When wurtz-stannite Li<sub>2</sub>CdGeO<sub>4</sub> is calculated with G0W0@r2SCAN, the G0W0 electron lifetime at 15 eV above the CBM is 3.19 fs. When spinel zinc indate is calculated with r2SCAN+rVV10, the atomic volume is 12.6 Å³/atom. We ran DFT-r2SCAN on Ti<sub>4</sub>ZnN<sub>2</sub> [P6<sub>3</sub>/mmc] (remark: the magnetic order is undecided) and found that its net magnetic moment μ is 0.10 Bohr magnetons per atom. We ran DFT-HSE06 on Er<sub>2</sub>GaTe [Cmcm] (remark: without scattering by electrons; metallic, and in good metals electrons carry most of the heat; the lattice part leaves out scattering by electrons, so may be too high) and found that its κ<sub>L</sub> along a at room temperature (HSE06, BTE) is 6.86 W/mK, its b-axis lattice thermal conductivity at room temperature (HSE06, phonon BTE) is 2.86 W/mK, its lattice part of the thermal conductivity parallel to c at room temperature (Boltzmann transport theory, HSE06 hybrid DFT) is 6.65 W/mK, its directionally averaged lattice thermal conductivity κ<sub>L</sub> of the isotopically pure crystal at room temperature from the HSE06 phonon BTE is 5.54 W/mK and its maximum directional lattice thermal conductivity κ<sub>lat</sub> at room temperature (BTE with HSE06 force constants) is 6.86 W/mK.